Simulation summary

Q: What does HSE06 + transition-state theory with r2SCAN prefactors give for interstitial H in amorphous In-Si-Zn oxide (In:Si:Zn = 3:1:2) (mean over samples) (remark: a learned potential made the glass; the activation energy is too high, to judge by measurements on In-Ga-Zn oxides)?
A: The log₁₀(D / cm² s⁻¹) at 100 °C for EF = E_CBM, including trapping at q = -1 is -17.5, the log₁₀(D / cm² s⁻¹) at 200 °C for EF = E_CBM, including trapping at q = -1 is -14.1, the log₁₀(D / cm² s⁻¹) at 300 °C for EF = E_CBM, including trapping at q = -1 is -12.0 and the log₁₀(D / cm² s⁻¹) at 400 °C for EF = E_CBM, including trapping at q = -1 is -10.4.

Task: estimate the r2SCAN + transition-state theory result for hydrogen interstitial in low-density a-InGaZnO4 with a density of 5.24 g cm⁻³ (168-atom model no. 6) (remark: a learned potential made the glass; the activation energy is too high, to judge by measurements).
Answer: log₁₀(D / cm² s⁻¹) at 100 °C for EF = E_CBM, including trapping at q = -1 -20.9

Q: What does r2SCAN + transition-state theory give for interstitial H in amorphous In-Ga-Zn oxide (In:Ga:Zn = 10:1:1) (mean over samples) (remark: a learned potential made the glass; the activation energy is too high, to judge by measurements)?
A: The log10(D [cm²/s]) (q = +1, T = 100 °C) is -18.3, the log10(D [cm²/s]) (q = +1, T = 200 °C) is -14.7, the log10(D [cm²/s]) (q = +1, T = 300 °C) is -12.4 and the log10(D [cm²/s]) (q = +1, T = 400 °C) is -10.8.

Q: What does HISS + transition-state theory with r2SCAN prefactors give for interstitial H in amorphous In2O3 (180-atom sample no. 6) (remark: a learned potential made the glass; the activation energy is too high, to judge by measurements)?
A: The log10(D [cm²/s]) (q = +1, T = 100 °C) is -20.8 and the log10(D [cm²/s]) (q = +1, T = 200 °C) is -16.6.